substitutional N on the O site near the amorphous Al₂O₃/bixbyite In₂O₃(001) interface, 7.2 Å inside the bixbyite In₂O₃ layer, measured from interface 1; DFT-HSE06 (remark: one site in one model; shallow levels aren't counted; the defect moves or rebonds away from this site; a more oxidized form may be more stable); stable defect charge at EF = 0, with EF measured from the VBM of bixbyite In₂O₃: 5 e